| Formula | Space group | System | Functional | Remark | Theoretical band gap [eV] |
|---|---|---|---|---|---|
| VS2 | R3m | -3.6% uniaxial strain along [1-100] | HSE06+D3(BJ) | doubtful | 0.3 |